Computed values

Within rSCAN, VTeClBr (Imm2) (remark: doubtful: it includes the strain energy of another functional's geometry) is found to have a formation energy from the elements of -0.9 eV atom⁻¹. rhombohedral TaSi<sub>4</sub>CGe<sub>4</sub> (R3m, No. 160) was studied in DFT (PBEsol), where its formation energy from the elements equals 0.4 eV atom⁻¹. Within PET-OMat-S (machine-learned potential), ScAlBi2 (R3m) is found to have a formation energy from the elements of 0.0 eV atom⁻¹. monoclinic NiZnO<sub>2</sub> (Cm, No. 8) was studied in DFT (PBEsol) (remark: not the ground state), where its formation energy from the elements equals -1.0 eV atom⁻¹. Within DFT (PBE), orthorhombic B<sub>2</sub>Al<sub>3</sub>AsSb<sub>4</sub> (Imm2, No. 44) is found to have a formation energy from the elements of 0.2 eV atom⁻¹. Within r²SCAN+rVV10, rhombohedral WSTe (R3m, No. 160) (remark: doubtful: it includes the strain energy of another functional's geometry) is found to have a formation energy from the elements of -0.4 eV atom⁻¹. Within DFT (PBEsol), monoclinic CaLi<sub>2</sub>ZrS<sub>4</sub> (Pc, No. 7) is found to have a formation energy from the elements of -1.6 eV atom⁻¹. trigonal Ge<sub>2</sub>In<sub>2</sub>O<sub>5</sub> (P-3m1, No. 164) was studied in DFT-LDA (remark: doubtful: it includes the strain energy of another functional's geometry), where its formation energy from the elements equals -1.2 eV atom⁻¹. Within r2SCAN meta-GGA, hexagonal Sr<sub>2</sub>H<sub>3</sub>NO<sub>6</sub> (P-62m, No. 189) is found to have a formation energy from the elements of -1.7 eV atom⁻¹. cubic AuSiAs (F-43m, No. 216) was studied in MACE-MPA-0 (machine-learned potential), where its formation energy from the elements equals 0.3 eV atom⁻¹. Within DFT (PBEsol), TaReMoP3 (Amm2) is found to have a formation energy from the elements of -0.7 eV atom⁻¹. hexagonal ordered Ge<sub>1.5</sub>Si<sub>1.5</sub>P<sub>4</sub> (P-6, No. 174) was studied in DFT-LDA (remark: doubtful: it includes the strain energy of another functional's geometry), where its formation energy from the elements equals 0.2 eV atom⁻¹. Ca2TiNbO6 (P4/mmm) was studied in DFT (PBEsol), where its formation energy from the elements equals -3.1 eV atom⁻¹. Within SevenNet-l3i5 (machine-learned potential), KZn13 (No. 226) is found to have a formation energy from the elements of -0.1 eV atom⁻¹. tetragonal HfV<sub>3</sub>N<sub>4</sub> (P4/mmm, No. 123) was studied in rSCAN (remark: doubtful: it includes the strain energy of another functional's geometry), where its formation energy from the elements equals -1.4 eV atom⁻¹. trigonal Zr<sub>4</sub>S<sub>2</sub>Se<sub>3</sub>Te<sub>3</sub> (P3m1, No. 156) was studied in PBE+D3(BJ), where its formation energy from the elements equals -1.1 eV atom⁻¹.